Calculated properties

[MS2] chalcopyrite copper gallium diselenide(110) surface, 7.9 Å thick film (remark: doubtful: it includes the strain energy of another functional's geometry): γ_surf = 0.38 J/m^2
[r2SCAN] AlN, neutral N vacancy in a sheet, 32-atom cell, N-rich (remark: doubtful: it includes the strain energy of another functional's geometry): formation energy E_f = 5.56 eV